| compound | case | functional | result |
|---|---|---|---|
| first TS for cleaving the Si-O bond of an organosilicate low-k cluster, Si(CH3)(OH)2-OSiH3, by aqueous HF2⁻ | 4 further explicit waters, etchant at 1 mol/L, associative path; at this point: Si-F forms | B3LYP-D4/C-PCM | Si-O distance (bond to the leaving group) 1.682 Å; magnitude of the imaginary frequency 125 cm-1; Si-F distance (forming bond) 2.198 Å; angle between the forming bond and the bond to the leaving group 172 degrees |
| first intermediate in the aqueous cleavage of the Si-O bond of Si(OSiH3)(OH)F-OSiH3 (a cluster model of SiO2) by H3PO4 with H3O⁺ | 3 further explicit waters, etchant at 1 mol/L, its parts already together, associative path; at this point: adduct | B3LYP-D4/C-PCM | Si-O distance (bond to the leaving group) 1.649 Å |
| the second intermediate in the aqueous cleavage of the Si-O bond of Si(OSiH3)2(OH)-OH (a cluster model of SiO2) by two HF | 3 further explicit waters, etchant at 1 mol/L, its parts already together, associative path; at this point: adduct | B3LYP-D4/C-PCM | Si-O distance (bond to the leaving group) 1.856 Å; Si-F distance (new bond) 1.719 Å; angle between the new bond and the bond to the leaving group 180 degrees |
| the second intermediate in the aqueous cleavage of the Si-O bond of SiF3-OSiH3 (a cluster model of SiO2) by OH⁻ | 2 further explicit waters, etchant at 1 mol/L, associative path; at this point: adduct | B3LYP-D4/C-PCM | Si-O distance (bond to the leaving group) 1.706 Å |